Computed values

beta-OPb | r2SCAN+rVV10 | phonon cutoff frequency 535 cm⁻¹ | frequency of the highest longitudinal optical (LO) mode at the Γ point 534 cm⁻¹ | first moment of the normalized phonon density of states 216 cm⁻¹ | θ$_{D}$ (from mean phonon frequency) 414 K | largest gap in the phonon spectrum 0 cm⁻¹ | vibrational zero-point energy 40.1 meV atom⁻¹
rhombohedral Ag$_{2}$O$_{6}$TeZr (R$\bar{3}$), at 300 K | r2SCAN | 50% thermal conductivity accumulation frequency 87 cm⁻¹ | 90% thermal conductivity accumulation frequency 210 cm⁻¹
rhombohedral HfSe$_{2}$ (R$\bar{3}$m), at 600 K | r2SCAN+rVV10 | a-axis κ$_{ph}$ within one 100 nm crystallite 3.5 W/(m·K) | b-axis κ$_{ph}$ within one 100 nm crystallite 3.5 W/(m·K) | intragranular κ$_{lat}$ along the c axis (grain size 100 nm) 0.64 W/(m·K)
monoclinic NH$_{4}$NaMnP$_{2}$O$_{7}$·3H$_{2}$O (Cc) | r2SCAN+U and HSE06 | maximum polar LO phonon wavenumber 3613 cm⁻¹